Compound & Space group & System & Theory & Remark & Result & observed \\
\hline
Zr4S3Se3Te2 & Pm & - & PBE+D3(BJ) & - & mean distance d_avg of the 6 nearest atoms from the Zr site 2.708 Å & - \\
Pd2Co2SiGe & Pm & - & PBE & - & volume per atom 13.2 Å³/atom & - \\
ordered ZnS0.5Se0.5 & P3m1 & +3% biaxial strain in (0001), no Poisson relaxation & PBEsol & without LO-TO splitting & highest-frequency Γ mode without LO–TO splitting 283 cm^-1 & - \\
NbVLi2O6 & R3 & lattice parameters set to Li2TaNbO6 values & HSEsol & - & computed Eg 3.89 eV & - \\
LiAg5F6 & P-3m1 & - & PBE & - & unit-cell parameter a 3.142 Å; unit-cell parameter c 19.40 Å; crystal density 6.608 g/cc; mean nearest-neighbour distance 2.400 Å; distance from silver to the closest atom in its first coordination shell 2.494 Å; largest Ag–ligand distance in the first coordination shell 2.524 Å & - \\
LiCuHgI4 & P222 & - & PBE & without LO-TO splitting & highest-frequency Γ mode without LO–TO splitting 280 cm^-1 & - \\
SiO2 & P6422 & +2.4% uniaxial strain along [1-100] & PBE & - & mean lateral strain ε_lat -0.780 % & - \\
InScSe2Te & - & nanosheet & MS2 & doubtful & ionization potential (IP) 5.14 eV & - \\
PbCsIClBr & Pmmm & [010]–[100] shear strain: +1.5% & HSE06@PBE & - & computed lowest direct band-gap energy E_dir 1.905 eV & - \\
NbTaNa2O6 & Fm-3m & [110] axis strained uniaxially by +2% & HSE06@PBE & - & computed Eg 3.73 eV & - \\
TiSiO4 & I-4 & - & PBE+U & - & computed lowest direct band-gap energy E_dir 4.523 eV & - \\
zincblende zinc sulfide & - & [110] axis strained uniaxially by -0.8% & PBE & - & lowest optical phonon frequency at Γ (imaginary shown as negative) 261.7 cm^-1; orientationally averaged electronic relative permittivity εr,∞ 6.000; zero-frequency electronic refractive index (directional average) 2.449 & unstrained ZnS (cubic, F-43m): refractive index 2.35 (at 633 nm, bulk, mean index); unstrained ZnS (zinc blende, F-43m): electronic permittivity 5.1 \\